DFT results

| crystal | symmetry | system | method | remark | result |
|---|---|---|---|---|---|
| Hf3Rh2NiGa3 | P-62m | (10-10) surface, 18.4 Å film | SOGGA | - | average DOS within approximately ±0.2 eV of the Fermi level 0.603 states/eV per atom |
| YSc2ZrSb2 | I4mm | - | GGA-PBEsol | - | average DOS within approximately ±0.2 eV of the Fermi level 1.069 states/eV per atom; isotropic shear modulus μ (Hill approximation) 46.02 GPa; E_Hill 117.2 GPa; elastic stiffness constant C11 120.5 GPa; elastic stiffness constant C12 60.32 GPa; elastic stiffness constant C13 64.18 GPa |
| cubic MgRuIrSn(110) surface | F4̄3m, no. 216 | thickness t = 4.4 Å | DFT-LDA | - | average DOS within approximately ±0.2 eV of the Fermi level 1.144 states/eV per atom |
| La3W2N6 | I4/mmm | (101) surface, 3.9 Å film | rev-vdW-DF2 | - | average DOS within approximately ±0.2 eV of the Fermi level 0.438 states/eV per atom |
| MnNi₂Al₃ | - | (110) film, about 8 Å thick, with zinc in place of the outermost aluminum | r²SCAN | - | average DOS within approximately ±0.2 eV of the Fermi level 0.456 states/eV per atom; largest local spin magnetic moment μ_spin 4.206 μ_B |
| monoclinic Hf₂CoNi₆(001) surface | C2/m, no. 12 | thickness t = 11.9 Å | r2SCAN+rVV10 | - | average DOS within approximately ±0.2 eV of the Fermi level 0.935 states/eV per atom; spin polarization near the Fermi level -36.95 %; largest local spin magnetic moment μ_spin 1.514 μ_B |
| tetragonal CrIr(101) surface | P4/mmm, no. 123 | thickness t = 10.7 Å | GGA-PBEsol | doubtful | average DOS within approximately ±0.2 eV of the Fermi level 1.085 states/eV per atom; spin polarization near the Fermi level 4.59 %; largest local spin magnetic moment μ_spin 0.891 μ_B |
| tetragonal ScAuAg | P4/nmm, no. 129 | - | HSE | - | average DOS within approximately ±0.2 eV of the Fermi level 0.256 states/eV per atom |
| monoclinic Ti₃Ta₂C₄(001) surface | C2/m, no. 12 | thickness t = 19.6 Å | HSE | - | average DOS within approximately ±0.2 eV of the Fermi level 0.315 states/eV per atom |
| La6AgIn5 | Cmmm | (100) surface, 8.2 Å film | optPBE-vdW | - | average DOS within approximately ±0.2 eV of the Fermi level 1.365 states/eV per atom |
| rock-salt NpSb(001) surface | - | thickness t = 15.3 Å | GGA-PBEsol | - | average DOS within approximately ±0.2 eV of the Fermi level 4.237 states/eV per atom; spin polarization near the Fermi level 96.28 %; largest local spin magnetic moment μ_spin 3.645 μ_B |
| hexagonal Mg₂Ga(101̄0) surface | P6̄2m, no. 189 | thickness t = 18.7 Å | PBEsol+D3(BJ) | - | average DOS within approximately ±0.2 eV of the Fermi level 0.398 states/eV per atom |
| monoclinic Zr₅Ru(100) surface | C2/m, no. 12 | thickness t = 5.1 Å | GGA-PBEsol | - | average DOS within approximately ±0.2 eV of the Fermi level 1.357 states/eV per atom |
| tetragonal Ti₂CoGa | P4/mmm, no. 123 | - | r2SCAN+rVV10 | - | average DOS within approximately ±0.2 eV of the Fermi level 1.032 states/eV per atom; mean Fermi velocity ⟨vF⟩ 1.990 10⁵ m/s |
| tetragonal Mg₆RhAg(100) surface | I4/mmm, no. 139 | thickness t = 11.4 Å | optB86b-vdW | - | average DOS within approximately ±0.2 eV of the Fermi level 0.436 states/eV per atom |
| tetragonal LaRhNiSi₂(100) surface | P4/nmm, no. 129 | thickness t = 8.2 Å | GGA-PBEsol | - | average DOS within approximately ±0.2 eV of the Fermi level 0.676 states/eV per atom |
| ScPt2Zn2Ga2 | R-3m | - | r2SCAN+SOC | - | average DOS within approximately ±0.2 eV of the Fermi level 0.423 states/eV per atom |
| triclinic W₂Mo₁₃(110) surface | P1̄, no. 2 | thickness t = 8.4 Å | vdW-DF3-opt2 | doubtful: a label or description may not fit the structure that was computed | average DOS within approximately ±0.2 eV of the Fermi level 0.877 states/eV per atom |
| tetragonal LaNiAs₂ | P4/nmm, no. 129 | - | mBEEF | - | average DOS within approximately ±0.2 eV of the Fermi level 0.717 states/eV per atom |
| Zr4NiAg | P4/mcc | (101) surface, 8.2 Å film | GGA-PBEsol | - | average DOS within approximately ±0.2 eV of the Fermi level 1.270 states/eV per atom |
| tetragonal Ni₇GaP₂(100) surface | I4/mmm, no. 139 | thickness t = 3.6 Å | WC | - | average DOS within approximately ±0.2 eV of the Fermi level 0.922 states/eV per atom |
| V | - | (0001) film, about 11 Å thick, with manganese in place of the outermost vanadium | BEEF-vdW | - | average DOS within approximately ±0.2 eV of the Fermi level 1.391 states/eV per atom |
| tetragonal La₅AgIn₄(110) surface | P4/mmm, no. 123 | thickness t = 10.4 Å | BEEF-vdW | - | average DOS within approximately ±0.2 eV of the Fermi level 1.073 states/eV per atom |
| rhombohedral FeCo₂Ni₂(112̄0) surface | R3m, no. 160 | thickness t = 4.9 Å | GGA-PBEsol | - | average DOS within approximately ±0.2 eV of the Fermi level 1.319 states/eV per atom; spin polarization near the Fermi level -68.54 %; largest local spin magnetic moment μ_spin 2.936 μ_B |
| tetragonal BaCrS₂(100) surface | P4/nmm, no. 129 | thickness t = 6.8 Å | GGA-PBEsol | - | average DOS within approximately ±0.2 eV of the Fermi level 0.297 states/eV per atom; spin polarization near the Fermi level 99.23 %; largest local spin magnetic moment μ_spin 3.373 μ_B |
| orthorhombic BaGa₂Si₂(110) surface | Cmcm, no. 63 | thickness t = 11.9 Å | HSE | doubtful | average DOS within approximately ±0.2 eV of the Fermi level 0.219 states/eV per atom |
| monoclinic Sr₃Mg₂Al₄(010) surface | C2/m, no. 12 | thickness t = 4.8 Å | HSE | - | average DOS within approximately ±0.2 eV of the Fermi level 0.448 states/eV per atom |
| hexagonal Co₂AgAl(112̄0) surface | P6̄m2, no. 187 | thickness t = 8.0 Å | HSE | doubtful: the run may have ended in a false, metastable or unconverged electronic or spin state | average DOS within approximately ±0.2 eV of the Fermi level 0.184 states/eV per atom; spin polarization near the Fermi level 71.10 %; largest local spin magnetic moment μ_spin 2.045 μ_B |
| trigonal CoAl₅(101̄0) surface | P3̄m1, no. 164 | thickness t = 12.1 Å | HISS | - | average DOS within approximately ±0.2 eV of the Fermi level 0.305 states/eV per atom; spin polarization near the Fermi level -7.97 %; largest local spin magnetic moment μ_spin 1.793 μ_B |
| tetragonal Ta₄FePt(101) surface | P4/mcc, no. 124 | thickness t = 3.9 Å | r²SCAN | - | average DOS within approximately ±0.2 eV of the Fermi level 0.878 states/eV per atom |
| hexagonal MnGe(101̄0) surface | P6/mmm, no. 191 | thickness t = 11.6 Å | r2SCAN+rVV10 | - | average DOS within approximately ±0.2 eV of the Fermi level 0.441 states/eV per atom; spin polarization near the Fermi level -5.62 %; largest local spin magnetic moment μ_spin 3.149 μ_B |
| NiTeS | P3m1 | sheet, 2 layers | rVV10 | - | average DOS within approximately ±0.2 eV of the Fermi level 0.530 states/eV per atom |